Calculated properties

r2SCAN meta-GGA predicts that Sc4GaS2 in Cmcm has a phonon-limited resistivity at 300 K of 90.9 μΩ cm.

r2SCAN meta-GGA gives Li6In3Sn in P21/m a phonon-limited resistivity at 300 K of 33.5 μΩ cm.

r2SCAN meta-GGA gives B2 ScRh in Pm-3m a phonon-limited resistivity at 300 K of 3.6 μΩ cm.

DFT (PBEsol) gives Er4GaS2 in Cmcm a phonon-limited resistivity at 300 K of 79.8 μΩ cm.

r2SCAN meta-GGA predicts that La5Hg2 in C2/c has a phonon-limited resistivity at 300 K of 316.6 μΩ cm.

r2SCAN meta-GGA gives Hf5TiC6 in C2/m a phonon-limited resistivity at 300 K of 15.0 μΩ cm.

r2SCAN meta-GGA gives Ba2Nd3Te6 in C2/m a phonon-limited resistivity at 300 K of 52.0 μΩ cm.

r2SCAN meta-GGA gives Sc4TaN5 in C2/m a phonon-limited resistivity at 300 K of 19.0 μΩ cm.

r2SCAN meta-GGA predicts that Ti5ON4 in I4/m has a phonon-limited resistivity at 300 K of 28.6 μΩ cm.

r2SCAN meta-GGA gives Hf4C3N in R-3m a phonon-limited resistivity at 300 K of 13.4 μΩ cm.

r2SCAN meta-GGA gives MgZnGa2 in Pnma a phonon-limited resistivity at 300 K of 17.6 μΩ cm.

DFT (PBEsol) gives Hf3ZnN in Cmcm a phonon-limited resistivity at 300 K of 49.7 μΩ cm.

DFT (PBEsol) predicts that Lu6Te2S in P21/c has a phonon-limited resistivity at 300 K of 206.5 μΩ cm.

DFT (PBEsol) predicts that zirconium monoboride in R-3m has a phonon-limited resistivity at 300 K of 16.0 μΩ cm. In experiments on ZrB (fcc, Fm-3m), the resistivity is 30 μΩ cm.

r2SCAN meta-GGA predicts that In3Se4 in R-3m has a phonon-limited resistivity at 300 K of 98.6 μΩ cm.

r2SCAN meta-GGA predicts that Sc2ZrN3 in C2/m has a phonon-limited resistivity at 300 K of 11.1 μΩ cm.

DFT (PBEsol) gives ScTa4C4 in I4/m a phonon-limited resistivity at 300 K of 12.5 μΩ cm.

r2SCAN meta-GGA predicts that Ti2GeN in P63/mmc has a phonon-limited resistivity at 300 K of 19.4 μΩ cm.

r2SCAN meta-GGA predicts that HfNb3C4 in Pm-3m has a phonon-limited resistivity at 300 K of 25.2 μΩ cm.

DFT (PBEsol) gives B11 ZrAg a phonon-limited resistivity at 300 K of 14.5 μΩ cm.

r2SCAN meta-GGA gives Ca2Er3Te6 in C2/m a phonon-limited resistivity at 300 K of 35.3 μΩ cm.

DFT (PBEsol) predicts that Ni7Zn2Ga3 in Fmmm has a phonon-limited resistivity at 300 K of 8.4 μΩ cm.

r2SCAN meta-GGA gives HfZrO in P21/c a phonon-limited resistivity at 300 K of 42.4 μΩ cm.

DFT (PBEsol) gives Ti2CN in R-3m a phonon-limited resistivity at 300 K of 11.8 μΩ cm.

r2SCAN meta-GGA predicts that Th4GeAs3 in Pm-3m has a phonon-limited resistivity at 300 K of 18.5 μΩ cm.

DFT (PBEsol) predicts that rhodium monoarsenide in Pnma has a phonon-limited resistivity at 300 K of 53.4 μΩ cm.

r2SCAN meta-GGA gives HoPt4 in Imma a phonon-limited resistivity at 300 K of 22.2 μΩ cm.

r2SCAN meta-GGA gives Nb2RuAl3 in P63/mmc a phonon-limited resistivity at 300 K of 46.9 μΩ cm.

r2SCAN meta-GGA gives Pd5Se2 in C2/c a phonon-limited resistivity at 300 K of 107.4 μΩ cm.

r2SCAN meta-GGA gives Sc3Cu4Ge4 in Immm a phonon-limited resistivity at 300 K of 19.8 μΩ cm.

r2SCAN meta-GGA gives ε-Ag3Sn in Pmmn a phonon-limited resistivity at 300 K of 9.6 μΩ cm. As measured, it has a resistivity of 12.5 μΩ cm (Cu3Ti type (oP8)).

r2SCAN meta-GGA gives BaAuZn2Ge in I4mm a phonon-limited resistivity at 300 K of 23.3 μΩ cm.